Calculated properties

We ran r2SCAN+rVV10 on Rb3Bi3ZrS8 [R-3m] and found that its energy above the convex hull is 4 meV/atom, its atomization energy per atom is 3.83 eV atom⁻¹, its density ρ is 4.68 g/cc and its formation energy with SOC is -1.045 eV atom⁻¹.
When Y2Hf2O5S2 [I4/mmm, No. 139] is calculated with DFT (r2SCAN), the mean Bader atomic volume of yttrium is 13.2 Å³, the mean Bader atomic volume of hafnium is 10.9 Å³, the mean Bader atomic volume of oxygen is 15.9 Å³ and the mean Bader atomic volume of sulfur is 24.9 Å³.
When EuGa4 [I4/mmm, No. 139] is calculated with DFT (r2SCAN), the imaginary part of the dielectric constant due to interband transitions at 0.5 eV is 57, the imaginary part of the dielectric constant due to interband transitions at 0.75 eV is 51, the imaginary part of the dielectric constant due to interband transitions at 1 eV is 34, the imaginary part of the dielectric constant due to interband transitions at 1.25 eV is 25, the imaginary part of the dielectric constant due to interband transitions at 1.5 eV is 25 and the imaginary part of the dielectric constant due to interband transitions at 2 eV is 26.
When ScCr2Al4 [I4/mmm, No. 139] is calculated with DFT (r2SCAN), the volume per atom is 16 Å^3/atom.